DFT results

A Ga atom (bonded to 5 O; 3.27 Å from the defect) at an O vacancy holding two H (charge 0; as two H on metals; the missing O was bonded to 2 In and 2 Ga; nearest metals Ga at 2.2 Å, Ga at 2.2 Å, In at 2.3 Å, In at 2.8 Å and In at 3.4 Å) in amorphous In-Ga oxide (In:Ga = 1:1) was studied in r²SCAN (remark: not checked against measurements; a learned potential made the glass; with the core hole its sign may differ), where its initial-state Ga 1s binding-energy shift (relative to its element's mean in the defect-free film) equals 0.32 eV and its initial-state Ga 1s binding-energy shift (relative to the same atom without the defect) equals 0.07 eV. the gas-phase dissociative ionization e⁻ + RhCp(NCMe) → RhCp + MeCN⁺ + 2 e⁻ (NCMe: acetonitrile) was studied in r²SCAN-D4//ωB97X-D3(BJ) (remark: not checked against measurements), where its thermochemical threshold energy at 0 K equals 13.59 eV. Within HSE06 ΔSCF on r²SCAN+rVV10 geometries, a C atom (in C2H6N; bonded to 3 H and N; C-N 1.45 Å; one of 2 alike) of reacted Sn(NMe2)4 (split into C4H12N2Sn (on Al and N), C2H6N (on Al and N) and C2H6N (on Al)) on pristine AlN(10-10) (surface coverage 0.59 nm⁻²) (remark: not checked against measurements; other products may be lower) is found to have a core-level C 1s binding-energy shift (relative to C bonded to 3 H and N in gaseous Sn(NMe2)4) of -0.39 eV. the aqueous cleavage of the Si-N bond of Si(OPO(OH)2)(OH)2-NHSiH3 (a cluster model of nitride in phosphoric acid) by HO2⁻ (keeping its O-O bond) (3 additional explicit water molecules, 1 M etchant, associative mechanism) was studied in LC-ωPBE-D3(BJ)/SMD//B3LYP-D4 (remark: this method missed its lab check; ωB97M-V's Si-N barriers are far below those from measured etch rates), where its Gibbs energy barrier at 25 °C (largest rise from the reactants or any minimum reached first) equals 51.7 kJ/mol and its log10 of the Eyring rate per bond in s⁻¹ (25 °C, 1 mol/L of etchant) equals 3.7. An O atom (bonded to 1 Ga and 2 Zn at 1.82 to 2.00 Å) in amorphous GaZnO_x (Ga/Zn = 1/2) (non-defective cell, melt-quench realization 3) was studied in r²SCAN with semicore states (remark: such values missed their lab check; a learned potential made the glass), where its quadrupole coupling C_Q of ¹⁷O equals -4.72 MHz. Within RPBE on r²SCAN geometries, substitutional V on the Zr site in amorphous Ni50Zr50 (unweighted average over sites) (remark: not checked against measurements; a learned potential made the glass; only 2 sites gave a value) is found to have a substitution energy (against bulk V and bulk Zr) of 0.61 eV. Within one-shot HSE06 on r²SCAN+rVV10 orbitals and geometries, a free-standing (10-11) film of 6 cation layers cut from hexagonal (P-3m1) La2O3 (indexed on a 3.9 × 3.9 × 6.1 Å cell, 2×1 cell, with 5 H2O taken up on each face per 55 Å² cell) (remark: not checked against measurements; sensitive to the arrangement of H; the k-mesh can miss a band edge) is found to have an electron affinity (from the bulk band edge, mean of both faces) of 1.02 eV. A Ga atom (bonded to 4 O; 3.98 Å from the defect) at an O vacancy (charge +2; the missing O was bonded to 2 Ga and 1 Zn; nearest metals Ga at 1.6 Å, Ga at 2.4 Å, Zn at 2.7 Å, Ga at 3.0 Å and Ga at 3.5 Å) in amorphous In-Ga-Zn-O (In:Ga:Zn = 1:4:1) was studied in r²SCAN (remark: such values missed their lab check; a learned potential made the glass; includes a lasting rearrangement of the glass), where its quadrupole coupling C_Q of ⁷¹Ga equals 13.7 MHz and its field-gradient asymmetry η equals 0.74.